{"compound": "reaction 3/2 [RhCl(PF3)2]2(g) + 11/4 Si2H6(g) → Rh3Si4(s) + 6 PF3(g) + 3/2 SiCl2(g) + 33/4 H2(g)", "method": "rev-vdW-DF2", "remark": "this method missed its lab check, putting depositions too far uphill", "ΔE_rxn (electronic) [eV]": -3.09, "reaction free energy at 200 °C with each gas at 1 bar [eV]": -11.07, "reaction free energy at 300 °C with each gas at 1 bar [eV]": -12.55, "reaction free energy at 400 °C with each gas at 1 bar [eV]": -14.03}
{"compound": "gas-phase reaction ZrHCl3 → ZrHCl2 + Cl", "method": "ωB97M(2)//PBE0-D3(BJ)", "remark": "not checked against measurements", "BDE_298 [kJ mol⁻¹]": 494.0}
{"compound": "monoclinic InGaZnO4 (IGZO)", "space_group": "P2/m", "system": "nearest-neighbor N_O–V_O pair, with its cations ordered, on the O site with 2 Ga + 2 Zn neighbours at a mean 1.99 Å and the O site with 2 Ga + 2 Zn neighbours at a mean 2.03 Å, net spin 1 μB at charge 0 and 0 μB at charge -1", "method": "HSE06 hybrid DFT", "remark": "one charge is never the lowest (negative U); such energies were too low in their lab check", "vertical optical transition energy for electron ionization at q = -1 [eV]": 1.33, "E_em for hole capture at q = -1 (vertical, if radiative) [eV]": 1.69}
{"compound": "wurtzite GaN", "space_group": "P63mc", "system": "interstitial N, net spin 1 μB at charge +2 and 2 μB at charge +1", "method": "HISS", "remark": "such values missed their lab check", "E(q = +2, R_eq of q = +1) − E(q = +2, R_eq of q = +2) [eV]": 1.05, "Huang–Rhys factor S for relaxation in charge state +2 from the geometry of charge state +1": 28, "effective phonon energy ħΩ in charge state +2, along the +2/+1 configuration coordinate [meV]": 34, "E(q = +1, R_eq of q = +2) − E(q = +1, R_eq of q = +1) [eV]": 1.29, "Huang–Rhys factor S for relaxation in charge state +1 from the geometry of charge state +2": 31, "effective phonon energy ħΩ in charge state +1, along the +2/+1 configuration coordinate [meV]": 39}
{"compound": "SiCl3CH3 adspecies on the Si termination of tetragonal MoSi2(112)", "method": "optB88-vdW//rev-vdW-DF2", "remark": "the same calculation in rev-vdW-DF2 missed its lab check on binding energies", "Gibbs free energy change on adsorption (harmonic) at 200 °C and 10 Pa [eV]": 0.66, "Gibbs free energy change on adsorption (harmonic) at 300 °C and 10 Pa [eV]": 0.90, "Gibbs free energy change on adsorption (harmonic) at 400 °C and 10 Pa [eV]": 1.13}
{"compound": "one Sn atom on free-standing graphene with a six-atom hole (one ring) whose 6 rim atoms are replaced by O", "method": "r2SCAN+rVV10", "remark": "not checked against measurements; the atom falls into the opening, which then holds it; a hop in from further out wasn't calculated", "activation energy for penetration of the sheet from the site where it lands [eV]": 0.00}
{"compound": "clean (001) face of TiSi2 in the C54 structure", "system": "surface Ti atom (bonded to 8 Si, and to Cl and Mo of the adsorbate; level with the adsorbate-free surface's top heavy atom) beside intact adsorbed MoO2Cl2, coverage 0.64 per nm²", "method": "RPBE ΔSCF on r2SCAN+rVV10 geometries", "remark": "its lab check passed, but had no case like this; the thin slab distorts; the surface is metastable, as it has a lower form; partly dissociated, with a bond stretched by over 18%; its calibration, in a metal, may not carry over; at best metastable, as a reacted form is lower", "binding energy E_b of the titanium 2p3/2 level with respect to the Fermi energy after calibration to one experimental line [eV]": 453.97}
{"compound": "H-terminated 4H-SiC(000-1) with bilayer steps", "system": "reaction CH4(g) + H* → CH3* + H2(g) (exchange with a surface group; the two bonds swap partners) at a surface Si atom at a step's edge, 2.62 nm² cell", "method": "r2SCAN+rVV10", "length of the newly formed C-Si bond in the product [Å]": 1.89}
{"compound": "a parallel bilayer of InSe in AbbA BccB stacking", "system": "at -2% biaxial strain, sites lettered from the bottom, anions in capitals", "method": "optB86b-vdW", "remark": "not checked against measurements", "absolute VBM position (referenced to the vacuum above) [eV]": -5.931, "energy of the conduction band bottom with the top-side vacuum level set to zero [eV]": -4.586}
{"compound": "calcium-doped ZrO2 in the polar Pca2_1 phase, Ca on 3.12% of cation sites with compensating V_O on 1.56% of O sites", "system": "(111) film at +2% biaxial strain, one quasi-random Zr31CaO63 cell, uniform polarization reversal with the polar and spacer layers swapping roles", "method": "HSE06 on r2SCAN+rVV10 geometries", "remark": "not checked against measurements", "polarization switching barrier [meV per formula unit]": 25.7}
{"compound": "amorphous In-Ga-Zn-O (In:Ga:Zn = 2:1:1)", "system": "Ga atom (bonded to 4 O; 3.75 Å from the defect) at an O vacancy holding two H (charge 0; as two H on metals; the missing O was bonded to 2 In and 2 Zn; nearest metals Zn at 2.0 Å, In at 2.1 Å, In at 2.2 Å, Zn at 2.5 Å and Zn at 3.4 Å)", "method": "LAK on r2SCAN geometries", "remark": "such values missed their lab check; a learned potential made the glass", "⁷¹Ga C_Q [MHz]": -19.5}
{"compound": "TiN", "space_group": "Fm-3m", "system": "I trapped at a vacancy of N, I next to 6 Ti and 12 N, including the vacancy's formation, I taken from HI with release of H2, removed N referred to the pure element", "method": "RPBE on rescaled r2SCAN geometries", "remark": "not checked against measurements; the small cell strains the trapped impurity, raising its energy", "solution energy E_sol excluding zero-point energy [eV]": 10.46, "solution energy including r2SCAN zero-point energy [eV]": 10.50}
{"compound": "clean copper (100) surface", "system": "ordered monolayer of the carboxylic acid C19H38O2 (R-COOH → RCOO* + ½ H2, R = octadecyl), 5.26 molecules per nm², 2 per cell", "method": "r2SCAN+rVV10 on rev-vdW-DF2 geometries", "remark": "not checked against measurements", "per-molecule reaction energy ΔE_r (from the uncoated surface and gaseous reactant, ΔE_r < 0 favorable) [eV]": -2.72, "Φ_bare [eV]": 4.66}
{"compound": "polar orthorhombic (Pca21) HfO2 with Zr on 50% of the cation sites, with the dopants filling adjacent cation planes in turn, normal to the polar phase's a axis", "system": "stress-free, Hf16Zr16O64 cell", "method": "DFT-LDA", "⟨ε^S⟩, static relative permittivity": 22.7, "ε_11^S (static, a = long axis)": 20.1, "b-axis static k value at fixed strain": 25.1, "polar-axis (c) static dielectric constant, strain-clamped": 23.1}
{"compound": "unimolecular decomposition TiH2F2⁻ → H + TiHF2⁻ in vacuum", "method": "ωB97M-V//ωB97X-D3(BJ)", "remark": "not checked against measurements", "dissociation energy at 0 K [eV]": 3.02}
{"compound": "single gas-phase pair of neutral Y and Xe atoms", "system": "lowest electronic state found, positive if the Xe end is positive", "method": "scalar-relativistic r2SCAN", "μ at 2.4 Å separation [D]": 2.50, "μ at 2.6 Å separation [D]": 2.77, "μ at 2.8 Å separation [D]": 2.84, "μ at 3 Å separation [D]": 2.69, "μ at 3.25 Å separation [D]": 2.31, "μ at 3.5 Å separation [D]": 1.82}
{"compound": "polar dissociation of an isolated SiBr2I molecule to SiBr2⁺ and I⁻ by electron impact", "method": "ωB97M-V//ωB97X-D3(BJ)", "remark": "not checked against measurements", "reaction threshold energy from thermochemistry at 0 K [eV]": 7.59}
{"compound": "clean Si(001)-2x1 with its in-plane lattice constant changed by −1.5%", "system": "reaction Ge2H6(g) → GeH3* + GeH3* (dissociative adsorption; the two halves go to facing atoms of two dimer rows) at whichever two nearby dimer atoms give the lowest path (bare Si and bare Si), 2.29 nm² cell", "method": "RPBE//r2SCAN+rVV10", "remark": "not checked against measurements; a state with two lone dangling bonds may have a lower, spin-polarized form", "reaction energy with the separated reactants as the zero of energy, to the product [eV]": -1.10}
{"compound": "gaseous MeOCH2CH2OMe", "system": "name: 1,2-dimethoxyethane", "method": "ωB97X-D3(BJ)", "minimum C-H bond length [Å]": 1.100, "longest C–H bond length [Å]": 1.108, "C-O bond distance [Å]": 1.412, "internuclear distance of the C–C bond [Å]": 1.518}
{"compound": "second transition state in the aqueous oxidation of the Si-Ge bond of SiHF2-GeH3 (a cluster model of SiGe) by H2O2", "system": "3 further explicit waters, etchant at 1 mol/L, multistep oxidation; at this point: Ge-O forms, Si-Ge breaks, O-O breaks and H transfer", "method": "ωB97M-V/SMD//B3LYP-D4", "Wiberg index of the scissile Si–Ge bond to the leaving group": 0.68, "intrinsic atomic orbital (IAO) charge on the Si center [e]": 1.45, "charge of the departing Ge atom in the intrinsic atomic orbital basis [e]": 0.11}
{"compound": "reaction TaI5* + AlCl3* → AlCl3I* + TaI4* on the Al-terminated Al3Ta(110) surface", "method": "harmonic transition-state theory on RPBE//rev-vdW-DF2", "remark": "close to its periodic image, so may depend on the cell's size; further bonds break past the saddle", "log10(k_f/s⁻¹) at 200 °C, per site at unit coverages": 1.9, "log10(k_f/s⁻¹) at 300 °C, per site at unit coverages": 3.6, "log10(k_f/s⁻¹) at 400 °C, per site at unit coverages": 4.9, "lg(k_rev/s⁻¹) at 300 °C, site-normalised, unit coverages": -1.3}
{"compound": "surface reaction CCHC(C)O_ads → CCHCO_ads + C_ads over Ru(10-15)", "method": "optB88-vdW//rev-vdW-DF2", "remark": "the same calculation in rev-vdW-DF2 missed its lab check", "reaction barrier measured from the adsorbed reactant [eV]": 1.25}
{"compound": "an O dangling bond (backed by one Si) with added H near the interface of SiO2 on Si(001) (model 4)", "system": "7.4 Å into the amorphous SiO2 from interface 1", "method": "HISS", "remark": "one site in one model; shallow levels aren't counted; a lower structure may be missing", "charge state of lowest formation energy over the whole Si band gap [e]": 0.00}
{"compound": "thermal ALD of Mo on Mo(110) from Mo(acac)3, then (CH3)3CNH2", "system": "doses: 10 Pa for 2 s then 100 Pa for 10 s, with 5 s purges, acac: acetylacetonate", "method": "a mean-field microkinetic model on RPBE//rev-vdW-DF2 (worse than guessing on published processes)", "remark": "this model missed its lab check; the precursor already loosens a ligand as it lands; the model has no sink for the precursor's carbon, so any that stays limits growth; no growth of Mo, with solid Mo2C favoured; that may be false, as this functional puts deposition too far uphill", "net GPC (Mo, 100 °C) [atoms/nm²]": 0.00, "net GPC (Mo, 200 °C) [atoms/nm²]": 0.00, "net GPC (Mo, 400 °C) [atoms/nm²]": 0.00}